Q: What does r2SCAN meta-GGA give for RuMoN$_{2}$ (space group P$\bar{3}$m1) (remark: doubtful: it includes the strain energy of another functional's geometry)?
A: The total-energy difference E − E(ordered Cmc21) is 36.23 meV/atom.